DFT results

* reaction HCOOH* → HCO* + OH* on Ru(0001) precovered with 1.9 (EtCp) per nm², 1.59 nm² cell: optB88-vdW//rev-vdW-DF2 (remark: the same calculation in rev-vdW-DF2 missed its lab check on clean surfaces' barriers; the clean surface's cell may differ in width) transition-state destabilization relative to the clean surface, both energies referenced to the gas (positive = less stable) -0.01 eV
* reaction MoH2Cp2* → MoH2(Cp)* + (Cp)* on Mo(110) precovered with 11.4 H per nm², 1.75 nm² cell: RPBE//rev-vdW-DF2 (remark: the clean surface was searched harder than the layer; the clean surface's value is doubtful; the top lies below the separated reactants or products) transition-state destabilization relative to the clean surface, both energies referenced to the gas (positive = less stable) 1.11 eV